First-principles data

[a collision-limit estimate on CCSD(T)//PBE0-D3(BJ)] gas-phase reaction GeMe3(NHiPr) → GeMe3 + NHiPr (remark: not checked against measurements): log10 of an upper bound on the high-pressure rate constant in s⁻¹ (200 °C) = -19.0, log10 of an upper bound on the high-pressure rate constant in s⁻¹ (300 °C) = -12.2, log10 of an upper bound on the high-pressure rate constant in s⁻¹ (400 °C) = -7.4
[a collision-limit estimate on ωB97M(2)//PBE0-D3(BJ)] the gas-phase reaction AlMeCl2(OH2) → AlMeCl2 + H2O (remark: not checked against measurements): log10 of an upper bound on the high-pressure rate constant in s⁻¹ (200 °C) = 6.5, log10 of an upper bound on the high-pressure rate constant in s⁻¹ (300 °C) = 8.3, log10 of an upper bound on the high-pressure rate constant in s⁻¹ (400 °C) = 9.6
[a collision-limit estimate on r2SCAN-D4//PBE0-D3(BJ)] gas-phase reaction Nb(NtBu)(NEt2)3 → Nb(NtBu)(NEt2)2 + NEt2 (remark: not checked against measurements): log10 of an upper bound on the high-pressure rate constant in s⁻¹ (200 °C) = -14.6, log10 of an upper bound on the high-pressure rate constant in s⁻¹ (300 °C) = -8.4, log10 of an upper bound on the high-pressure rate constant in s⁻¹ (400 °C) = -4.1
[a collision-limit estimate on CCSD(T)//PBE0-D3(BJ)] the gas-phase reaction Si5H12 → Si(SiH3)3 + SiH3 (remark: not checked against measurements): log10 of an upper bound on the high-pressure rate constant in s⁻¹ (200 °C) = -14.3, log10 of an upper bound on the high-pressure rate constant in s⁻¹ (300 °C) = -8.5, log10 of an upper bound on the high-pressure rate constant in s⁻¹ (400 °C) = -4.4